DFT results

Task: estimate the DFT-r2SCAN result for tetragonal Pa2MgIr2 intermetallic [P4/mbm].
Answer: free-carrier plasma energy without interband screening 2.62 eV, lowest bare plasma energy over all polarisations 2.44 eV, energy of the lowest plasmon mode 16.02 eV, solar absorptance αs (opaque) 41 %, luminous transmittance of a 10 nm thick film 19 % and hyperbolic bandwidth 0.00 eV